DFT-PBEsol gives N replacing O (site 2 of 3) in TiSi3O8 (space group Immm) (1/24 substitution) a lattice constant a of 5.546 Å, a unit cell dimension b of 6.053 Å, a lattice parameter c of 6.179 Å, an avg. dopant–NN distance (3 neighbors) of 1.862 Å and a relative change in mean atomic volume of 0.686 %.